Calculated properties

V8O19Br (Cm) by PBEsol -> cell length a 10.64 Å, unit-cell edge length b 7.116 Å, c 11.26 Å
Hf2ZrTiN4 (No. 123), substitutional C impurity at the N site (next to 4 Hf and 2 Zr), 1/16 substitution by PBEsol -> substitution energy 1.71 eV
chalcopyrite AgInS2 (No. 122), substitutional Cr impurity at the In site, 1/10 substitution by PET-OMat-S (machine-learned potential) -> substitution energy 0.82 eV
ScZr8 (No. 191) by PBEsol (remark: without LO-TO splitting) -> highest Γ-point phonon frequency 190 cm⁻¹
NbMoSe2Te2 (No. 8), nanosheet, 1 layer thick by LDA+SOC -> near-Fermi-level density of states (DOS, window half-width ≈ 0.2 eV) 0.764 states/eV per atom
M-type LuTaO4, substitutional Hf impurity at the Lu site, 1/4 substitution by r2SCAN -> net spin magnetic moment per cell 1 μ_B
ZnGaBi (No. 216), neutral Zn-site vacancy, 24-atom supercell by mBEEF -> computed HOMO-LUMO energy gap ΔE_HL 0.000 eV
InGa3AsSb3 (No. 160) by LDA -> near-Fermi-level density of states (DOS, window half-width ≈ 0.2 eV) 0.058 states/eV per atom
WMoS2Se2 (No. 31), substitutional vanadium impurity at the W site, 1/4 substitution by rVV10 -> substitution energy -0.31 eV
Au3Sn2Ge2 (No. 12) by PBEsol (remark: doubtful: it relaxed to a cell whose proportions differ from the given one's by over 8%) -> near-Fermi-level density of states (DOS, window half-width ≈ 0.2 eV) 0.329 states/eV per atom, isotropic shear modulus μ (Hill approximation) 12.98 GPa, Hill-averaged Young's modulus 36.91 GPa, ν (Hill average) 0.422, speed of sound (longitudinal, polycrystalline) 2.958 km/s, S-wave velocity of the polycrystalline material 1.088 km/s
BaLaAu4 (P6/mmm), (11-20) surface, 7.1 Å film by HISS (remark: doubtful) -> work function φ 3.43 eV
Hg2ZnSTe2 (No. 8), substitutional Sb impurity at the Te site (site 2 of 4), 1/12 substitution by r2SCAN (remark: doubtful) -> net spin magnetic moment per cell 0.250 μ_B, maximum spin magnetic moment on a single atom 0.047 μ_B
Mg3Y3Pt2Cu (P31m), neutral Mg-on-Y antisite, 27-atom cell, from the pure elements by MACE-MPA-0 (machine-learned potential) -> formation energy E_f 0.90 eV
Sr2CaSe3 (No. 63) by PBEsol -> E_form -1.94 eV atom⁻¹
Ga2AlPAs2 (Imm2) by HSE06 -> computed minimum direct band gap 2.223 eV
Pd9In2Sb (No. 123), neutral Pd-site vacancy (site 4 of 4), 24-atom supercell by r2SCAN -> average outward movement of the atoms coordinating the defect site -0.040 Å, maximum host-atom displacement 0.227 Å